Simulation summary

With r²SCAN+rVV10 and r²SCAN, we obtain for monoclinic As₂P (C2/m, No. 12) a wavenumber of the most intense infrared band of 314 cm^-1, an intensity of the strongest infrared line of 11.1 km/mol, a total infrared intensity of 16.8 km/mol and a highest polar longitudinal optical phonon frequency of 387 cm^-1.
With r2SCAN, we obtain for cubic Mg₄P₆N₁₂Se (I-43m, No. 217) a wavenumber of the most intense infrared band of 1036 cm^-1, an intensity of the strongest infrared line of 14412 km/mol, a total infrared intensity of 28391 km/mol and a highest polar longitudinal optical phonon frequency of 1173 cm^-1.
Calculations on SrTaSbO6 (P-31c) with r2SCAN yield a wavenumber of the most intense infrared band of 462 cm^-1, an intensity of the strongest infrared line of 3125 km/mol, a total infrared intensity of 7280 km/mol and a highest polar longitudinal optical phonon frequency of 703 cm^-1.
With r2SCAN, we obtain for BaPdTeO6 (P312) a wavenumber of the most intense infrared band of 491 cm^-1, an intensity of the strongest infrared line of 2955 km/mol, a total infrared intensity of 4965 km/mol and a highest polar longitudinal optical phonon frequency of 678 cm^-1.
With r2SCAN, we obtain for orthorhombic LaAuO₃ (Pbcm, No. 57) a wavenumber of the most intense infrared band of 562 cm^-1, an intensity of the strongest infrared line of 1111 km/mol, a total infrared intensity of 3277 km/mol and a highest polar longitudinal optical phonon frequency of 682 cm^-1.
Calculations on tetragonal YLF (I4₁/a, No. 88) with r2SCAN yield a wavenumber of the most intense infrared band of 450 cm^-1, an intensity of the strongest infrared line of 504 km/mol, a total infrared intensity of 1826 km/mol and a highest polar longitudinal optical phonon frequency of 587 cm^-1.
With r2SCAN, we obtain for monoclinic AlAs₃O₉ (Cc, No. 9) a wavenumber of the most intense infrared band of 850 cm^-1, an intensity of the strongest infrared line of 1089 km/mol, a total infrared intensity of 8783 km/mol and a highest polar longitudinal optical phonon frequency of 1040 cm^-1.
Calculations on Ni2Sc2O7 (Fd-3m) with r²SCAN+U yield a wavenumber of the most intense infrared band of 672 cm^-1, an intensity of the strongest infrared line of 3819 km/mol, a total infrared intensity of 8462 km/mol and a highest polar longitudinal optical phonon frequency of 725 cm^-1.